Simulation summary

With r²SCAN, we obtain for ordered Sn$_{0.3125}$Ge$_{0.3125}$Si$_{0.375}$ in Cm a formation energy from the elements of 0.14 eV/atom. Calculations on a Sn-for-Mg substitution in MgTiGa$_{2}$ in P4/mmm (substituted fraction x = 1/8) with LDA (remark: doubtful: it includes the strain energy of another functional's geometry) yield an energy of substitution of 0.70 eV.